Simulation summary

intermediate formed when RhF₆ undergoes gas-phase ligand exchange with SiH₂I₂ to yield RhF₅I and SiH₂FI, quartet, whose only reacting bonds are the old Rh-F and the new Si-F by ωB97M-V//ωB97X-D3(BJ) (remark: not checked against measurements) → ΔH_298 with respect to the isolated reactants -344.7 kJ/mol
the reactant complex of the gas-phase abstraction AlCl3 + GeH3 → AlCl2 + GeH3Cl, doublet by ωB97M-V//ωB97X-D3(BJ) (remark: not checked against measurements) → ΔH_298 with respect to the isolated reactants -33.0 kJ/mol
the product complex of the gas-phase protolysis Sb(N(CH3)2)3 + CH3OH → Sb(N(CH3)2)2(CH3O) + HN(CH3)2, singlet by ωB97M-V//ωB97X-D3(BJ) (remark: not checked against measurements) → ΔH_298 with respect to the isolated reactants -61.5 kJ/mol
encounter complex for gas-phase conversion of RhF₆ and BCl₃ into RhClF₅ and BCl₂F by ligand exchange, on the quartet potential energy surface by r2SCAN-D4//ωB97X-D3(BJ) (remark: not checked against measurements) → ΔH_298 with respect to the isolated reactants -36.1 kJ/mol
exit-channel complex of the protolysis Rh(CH₂CHCH₂)₃(g) + CH₃CH₂OH(g) → Rh(CH₂CHCH₂)₂(CH₃CH₂O)(g) + CH₃CHCH₂(g), singlet state by r2SCAN-D4//ωB97X-D3(BJ) (remark: not checked against measurements) → ΔH_298 with respect to the isolated reactants -19.8 kJ/mol
intermediate in the mechanism of Ir(SiCl₃)(CO)₃ + SiCl₄ formation from IrCl(CO)₃ + Si₂Cl₆ by vapor-phase silylation, on the singlet surface, with no reacting bonds present except the existing Ir–Cl and the new Ir–Si by PW6B95-D3(BJ)//ωB97X-D3(BJ) (remark: not checked against measurements) → ΔH_298 with respect to the isolated reactants -105.8 kJ/mol
reactant complex of the gas-phase oxidative addition Cu(hfac) + N2H4 → Cu(hfac)(NH2)2, singlet; hfac: hexafluoroacetylacetonate by r2SCAN-D4//ωB97X-D3(BJ) (remark: not checked against measurements) → ΔH_298 with respect to the isolated reactants -153.8 kJ/mol
the product complex of the gas-phase silylation Rh(CH2CHCH2)3 + Si2Cl6 → Rh(CH2CHCH2)2(SiCl3) + SiCl3CH2CHCH2, singlet by r2SCAN-D4//ωB97X-D3(BJ) (remark: not checked against measurements) → ΔH_298 with respect to the isolated reactants -137.1 kJ/mol
reactant complex of the gas-phase protolysis Pt(CH3)(NH2)2Cp + NH3 → Pt(NH2)3Cp + CH4, singlet state by PW6B95-D3(BJ)//ωB97X-D3(BJ) (remark: not checked against measurements) → ΔH_298 with respect to the isolated reactants -28.6 kJ/mol
product adduct in the gas-phase ligand-exchange reaction of GaH₂(C₂H₅) with AlH₃ to give GaH₃ and AlH₂(C₂H₅), singlet state by PBE0-D3(BJ)//ωB97X-D3(BJ) (remark: not checked against measurements) → ΔH_298 with respect to the isolated reactants -145.5 kJ/mol
product adduct in the gas-phase ligand-exchange reaction of Mo(CH₂CHCH₂)₄ with BH₃ to give MoH(CH₂CHCH₂)₃ and BH₂CH₂CHCH₂, singlet state by r2SCAN-D4//ωB97X-D3(BJ) (remark: not checked against measurements) → ΔH_298 with respect to the isolated reactants -126.3 kJ/mol
product complex of the gas-phase ligand exchange Co(Me-amd)2 + Zn(C2H5)2 → Co(Me-amd)(C2H5) + Zn(Me-amd)(C2H5), quartet; Me-amd: N,N'-dimethylacetamidinate by PW6B95-D3(BJ)//ωB97X-D3(BJ) (remark: not checked against measurements) → ΔH_298 with respect to the isolated reactants -75.2 kJ/mol
encounter complex for gas-phase conversion of Mo(CH₂CHCH₂)₄ and AlH₃ into MoH(CH₂CHCH₂)₃ and AlH₂(CH₂CHCH₂) by ligand exchange, singlet state by PW6B95-D3(BJ)//ωB97X-D3(BJ) (remark: not checked against measurements) → ΔH_298 with respect to the isolated reactants -41.6 kJ/mol
pre-reactive complex for the protonolysis reaction Sc(CH₃O)Cl₂ + CH₃OH → Sc(CH₃O)₂Cl + HCl in the gas phase, singlet state by PW6B95-D3(BJ)//ωB97X-D3(BJ) (remark: not checked against measurements) → ΔH_298 with respect to the isolated reactants -116.5 kJ/mol
pre-reactive complex for the protonolysis reaction NiCl₂ + HI → NiClI + HCl in the gas phase, spin multiplicity 3 by PBE0-D3(BJ)//ωB97X-D3(BJ) (remark: not checked against measurements) → ΔH_298 with respect to the isolated reactants -45.9 kJ/mol
reactant complex (RC) of the silylation NiCl₂(g) + Si₂Cl₆(g) → Ni(SiCl₃)Cl(g) + SiCl₄(g), spin multiplicity 3 by PBE0-D3(BJ)//ωB97X-D3(BJ) (remark: not checked against measurements) → ΔH_298 with respect to the isolated reactants -38.1 kJ/mol
product complex of the gas-phase abstraction MoH2(EtCp)2 + O → MoH(EtCp)2 + OH, spin multiplicity 3 by r2SCAN-D4//ωB97X-D3(BJ) (remark: not checked against measurements) → ΔH_298 with respect to the isolated reactants -383.7 kJ/mol
product complex of the gas-phase reaction Hf(CH3)2Cp2 + SiH(NH2)3 → HfH(CH3)2Cp + Si(NH2)3(cyclo[CHCHCHCHCH]), singlet; second reactant: a molecular model of a hydride on nitride; surface modeled: silicon nitride by PW6B95-D3(BJ)//ωB97X-D3(BJ) (remark: not checked against measurements) → ΔH_298 with respect to the isolated reactants 86.4 kJ/mol
In(CH₃)₃···NH₂ pre-reaction complex for gas-phase abstraction leading to In(CH₂)(CH₃)₂ + NH₃, spin-1/2 state by PW6B95-D3(BJ)//ωB97X-D3(BJ) (remark: not checked against measurements) → ΔH_298 with respect to the isolated reactants -69.9 kJ/mol
the reactant complex of the gas-phase insertion Ni(tmeda)Cl2 + SiCl2 → Ni(SiCl3)(tmeda)Cl, triplet; tmeda: tetramethylethylenediamine by PBE0-D3(BJ)//ωB97X-D3(BJ) (remark: not checked against measurements) → ΔH_298 with respect to the isolated reactants -107.1 kJ/mol
reactant complex of the gas-phase oxidative addition Cu(acac) + SiH2Cl2 → CuH(SiHCl2)(acac), singlet; acac: acetylacetonate by r2SCAN-D4//ωB97X-D3(BJ) (remark: not checked against measurements) → ΔH_298 with respect to the isolated reactants -75.4 kJ/mol
pre-reactive complex for the protonolysis reaction Ta(NH₂)Br₄ + NH₃ → Ta(NH₂)₂Br₃ + HBr in the gas phase, singlet state by PW6B95-D3(BJ)//ωB97X-D3(BJ) (remark: not checked against measurements) → ΔH_298 with respect to the isolated reactants -93.0 kJ/mol
product complex of the gas-phase silylation TaCp(CO)4 + SiH4 → Ta(SiH3)(CO)4 + CpH, singlet state by ωB97M-V//ωB97X-D3(BJ) (remark: not checked against measurements) → ΔH_298 with respect to the isolated reactants 100.6 kJ/mol
reactant complex of the gas-phase reaction Ti(N(CH3)2)4 + cyclo[NHSiH2NHSiH2] → Ti(NHSiH2NHSiH2N(CH3)2)(N(CH3)2)3, singlet; second reactant: a molecular model of a silazane ring of two Si; surface modeled: silicon nitride by ωB97M-V//ωB97X-D3(BJ) (remark: not checked against measurements; a structure keeps a stray imaginary mode) → ΔH_298 with respect to the isolated reactants -34.3 kJ/mol